Simulation summary

Formula  Space group  Case  Functional  Remark  ΔE_sub [eV]
Ag3In2Sn  P4/mmm  In-site Pb, 1 of 8 replaced  PET-MAD-S 1.6 (machine-learned potential)  -  0.37
Pt3PdSi4  Pm  Si-site As (site 3 of 4), 1 of 16 replaced  DFT-r2SCAN  doubtful: it includes the strain energy of another functional's geometry  1.13
LaTiNO2  I212121  Y substituting for La, 1 in 6  DFT-r2SCAN  -  0.29
SiGe  Imm2  Ge-site Sb, 1 of 16 replaced  DFT-PBEsol  -  0.74
MgZnO2  Ama2  Zn-site In (site 1 of 2), 1 of 8 replaced  DFT (LDA)  doubtful: it includes the strain energy of another functional's geometry  1.12
Rh3Pb2Se2  R-3m  Se-site Te, 1 of 8 replaced  DFT-PBEsol  -  0.51
zinc selenide  -  Zn-site In, 1 of 16 replaced  DFT (LDA)  doubtful: it includes the strain energy of another functional's geometry  1.58
tetragonal tungsten disilicide  I4/mmm  W-site Nb, 1 of 9 replaced  PET-MAD-S 1.6 (machine-learned potential)  -  -0.43
BiTaSe4  P-6m2  Bi-site Mg, -1.5% (0001) epitaxial strain, dopant fraction 1/4  PET-OMat-S (machine-learned potential)  doubtful: it includes the strain energy of another functional's geometry  -1.93
Li2ZrTeO6  R3  Nb substituting for Te, 1 in 4  revPBE  doubtful: it includes the strain energy of another functional's geometry  -3.95
GeSb2S4  R3m  I substituting for S (site 2 of 4), 1 in 16  PET-OMAD-S (machine-learned potential)  doubtful: it includes the strain energy of another functional's geometry  0.27
InGa2N3  Cmc21  In-site Al, 1 of 4 replaced  DFT-PBEsol  -  -2.81